First-principles data

Within r2SCAN, YAgSe2 (P-42_1m, no. 113) is found to have a volume of 24.6 Å³ per atom.
TiGeO4 (P-4m2) (on the lattice of HfGeO4) was studied in SCAN (remark: doubtful), where its hole mass (harmonic mean over directions) equals 1.254 m_e.
Within PBEsol, Y2NiPdSn (Imm2, no. 44) is found to have a volume of 20.3 Å³ per atom.
MgCoSn2O6 (R3) was studied in SevenNet-l3i5 (machine-learned potential), where its shear modulus (Hill average) equals 55.38 GPa, its Young's modulus (Hill average) equals 146.5 GPa, its elastic constant C11 equals 245.2 GPa, its elastic constant C12 equals 120.1 GPa, its elastic constant C13 equals 83.30 GPa and its elastic constant C33 equals 195.5 GPa.
Within PBEsol, fluorite-type PtAl2 is found to have a density of states within about 0.2 eV of the Fermi level of 0.393 states/eV per atom, a mean Fermi velocity of 9.949 10⁵ m/s, a shear modulus (Hill average) of 41.69 GPa, a Young's modulus (Hill average) of 113.8 GPa, an elastic constant C11 of 186.5 GPa and an elastic constant C12 of 116.7 GPa.
Within PBEsol, CrTi2HfN4 (Cmmm) (-1% uniaxial strain along [010]) is found to have a lattice constant a of 5.927 Å, a lattice constant b of 8.394 Å, a lattice constant c of 3.054 Å, a density of 8.355 g/cm³, a mean distance to the nearest neighbour of 2.083 Å and a shortest distance from Ti to its first shell of neighbours of 2.100 Å.
ZrWSnS6 (Cm, no. 8) was studied in rev-vdW-DF2 (remark: doubtful), where its density of states within about 0.2 eV of the Fermi level equals 0.312 states/eV per atom.
Sb2GaP2As (Immm, no. 71) (pressure: 10 GPa) was studied in PBEsol, where its volume equals 18.6 Å³ per atom.
TaIr2 (Fd-3m, no. 227) was studied in r2SCAN, where its density equals 19.64 g/cm³, its mean distance to the nearest neighbour equals 2.714 Å, its lattice constant a equals 7.258 Å and its mean distance from the Ir site to its 6 nearest neighbours equals 2.566 Å.
Fe3Sn2 (R-3m, no. 166) was studied in MACE-MPA-0 (machine-learned potential), where its volume equals 16.3 Å³ per atom.
Mn5HgS4Se2 (P3m1, no. 156) was studied in HSE06, where its density equals 4.297 g/cm³, its mean distance to the nearest neighbour equals 2.481 Å, its lattice constant a equals 4.130 Å, its lattice constant c equals 19.92 Å and its mean distance from the Mn site to its 4 nearest neighbours equals 2.505 Å.
Sr2Ga2Bi (Cmmm, no. 65) was studied in HSE06, where its density of states within about 0.2 eV of the Fermi level equals 0.429 states/eV per atom.
Within PBEsol, ScB6As7 (R3, no. 146) is found to have an elastic Debye temperature of 414.8 K.
Within HSEsol, C16H14IN3S2 (P1, no. 1) is found to have a theoretical smallest direct gap of 3.781 eV.
Within SevenNet-l3i5 (machine-learned potential), Ba2HgBi2 (Ibam, no. 72) is found to have a volume of 41.1 Å³ per atom.
CsRbOsO4 (C2, no. 5) was studied in PBEsol, where its formation energy equals -1.41 eV per atom.